First-principles data

tetragonal MgInSnBi (P4mm) by DFT (PBEsol) → length of lattice vector a 3.328 Å, c-axis lattice parameter 9.449 Å, theoretical density 7.405 g/cm³, mean nearest-neighbor separation 3.215 Å
rhombohedral AgPO3 (R-3) by PET-OMat-S (machine-learned potential) (remark: without LO-TO splitting) → maximum zone-center phonon frequency (no LO-TO splitting) 844 1/cm
monoclinic Ni3S (C2/m) by SOGGA → mean density of states in a window of roughly ±0.2 eV centred on E_F 0.933 states/eV per atom
NbFeGa5 (P4/mmm) by SOGGA → mean density of states in a window of roughly ±0.2 eV centred on E_F 0.502 states/eV per atom
trigonal Au4Ga3Bi3 (P3m1) by MACE-MPA-0 (machine-learned potential) → average volume per atom 24.2 Å3/atom
trigonal CoNi3Sn2 (P-3m1), -1.2% equibiaxial strain in (0001) by DFT (r2SCAN) → out-of-plane strain normal to (0001) 0.650 %
trigonal ordered Si0.5Ge0.5C (P3m1), under 2 GPa by r2SCAN0 → calculated lowest direct bandgap 5.310 eV
YAlCO (R-3m) by MS0 (remark: doubtful: it includes the strain energy of another functional's geometry) → ΔE_f -1.81 eV atom⁻¹